First-principles data

Formula, Space group, Method, Remark, Energy relative to the composition-weighted average of Ca2AgN and Ca2AgC in their Cmcm forms [meV/atom]
orthorhombic Ca4Ag2CN, #38, vdW-DF3-opt2, doubtful: it includes the strain energy of another functional's geometry, 2.888